First-principles data

amorphous InGaZnO4 of low density (4.75 g/cm³), O atom (bonded to 1 In, 1 Ga and 1 Zn; 3.99 Å from the defect) at an O vacancy (charge +2; the missing O was bonded to 1 In and 2 Ga; nearest metals In at 2.5 Å, Ga at 2.6 Å, Ga at 2.8 Å, Zn at 3.3 Å and Zn at 3.3 Å) | r²SCAN (remark: such values missed their lab check; a learned potential made the glass) | ¹⁷O C_Q 5.13 MHz | asymmetry parameter of the nuclear quadrupole interaction 0.47